Simulation summary

SevenNet-0 (machine-learned potential) gives antifluorite lithium telluride (-0.5% biaxial strain parallel to (001)) a lowest zone-centre optic mode frequency (negative when imaginary) of 211.3 cm⁻¹. DFT (PBEsol) gives SrLa3Al8 (space group P3m1) a bulk resistivity at room temperature of 66 μΩ·cm. DFT-LDA gives Al2CoY (space group #63) a N(E) within ~0.2 eV of EF of 0.781 states/eV per atom. r2SCAN meta-GGA gives Sc3C2 (space group R-3c) a crystal density of 3.462 g/cm³, an avg. NN distance rNN of 2.282 angstrom, a lattice parameter along the a axis of 5.724 angstrom, a unit-cell parameter c of 16.12 angstrom and a d_min(Sc–any atom) of 2.282 angstrom. MS1 gives In2Rh (space group #123) a volume per atom of 21 A^3/atom. SG4 predicts that PbCdAg2Te4 (space group #121) has a volume per atom of 34 A^3/atom. r2SCAN meta-GGA gives Mo8W (space group #139) (+3.6% biaxial strain parallel to (100)) a unit-cell parameter c of 3.267 angstrom, a crystal density of 10.67 g/cm³, an avg. NN distance rNN of 2.776 angstrom, a distance from tungsten to the closest atom in its first coordination shell of 2.776 angstrom, a maximum first-shell bond length around tungsten of 2.776 angstrom and an εzz (z normal to the (100) plane) of -2.175 %. DFT-LDA predicts that HgSrKP (space group #216) has a harmonic mean of the directional hole effective masses of 0.338 m₀.